First-principles data

When NaCuSe in P4/nmm is calculated with r²SCAN, the net spin moment is 0.00 μB/atom. We ran r2SCAN+rVV10 on AcNbO$_4$ in P2/c and found that its net spin moment is 0.00 μB/atom. When Ta$_2$VIr$_2$PtAl$_2$Sb in I$\bar{4}$m2 is calculated with r²SCAN, the net spin moment is 0.00 μB/atom. When Pt$_3$Cu$_4$Be$_{16}$Ge in I$\bar{4}$2m is calculated with r²SCAN, the net spin moment is 0.00 μB/atom. We ran r2SCAN+rVV10 on BeZnAsI in Cc and found that its net spin moment is 0.00 μB/atom. We ran r2SCAN+rVV10 on CsAlTeS in Cc and found that its net spin moment is 0.00 μB/atom. We ran r²SCAN on InS in Pnnm and found that its net spin moment is 0.00 μB/atom. We ran r2SCAN+rVV10 on Sm3AlO6 in R-3 (remark: 4f moments left out) and found that its net spin moment is 0.00 μB/atom. When NaSr$_4$GaAs$_2$Te$_3$ in Cccm is calculated with r2SCAN+rVV10, the net spin moment is 0.00 μB/atom. We ran r²SCAN on Cs2Na3WAs3Se in P21/c and found that its net spin moment is 0.00 μB/atom. When PbAs2O6 in P21/m is calculated with r²SCAN, the net spin moment is 0.00 μB/atom. We ran HSE on Cs2HfO3 in Cmcm and found that its net spin moment is 0.00 μB/atom.